Task: estimate the LDA (VWN) result for HfZr3Pd2 [P4mm].
Answer: N(E) within ~0.2 eV of EF 0.707 states/eV per atom